According to r²SCAN+rVV10, Nd3Au3Sb4 in I-43d has a mean Bader basin volume (Nd) of 20.1 Å³, a mean Bader basin volume (Au) of 24.6 Å³ and a mean Bader basin volume (Sb) of 29.5 Å³.
At the r²SCAN+rVV10 shifted to the HSE06 gap level, Ag(C₄H₄N₂)(NO₂) in C2/c shows a refractive index at long wavelengths of 1.86, an electronic permittivity of 3.45, a refractive index at 589 nm of 1.92, a birefringence at long wavelengths of 0.403, a birefringence at 589 nm of 0.437 and a Abbe number of 17.
At the r2SCAN meta-GGA level, Na₂Ag₃OsO₆ in C2/m shows a mean Bader basin volume (Na) of 7.6 Å³, a mean Bader basin volume (Ag) of 21.1 Å³, a mean Bader basin volume (Os) of 9.4 Å³ and a mean Bader basin volume (O) of 13.6 Å³.
At the r2SCAN meta-GGA level, Sr₂Mo₃As₃ in P-6m2 shows an energy of formation of -0.77 eV per atom.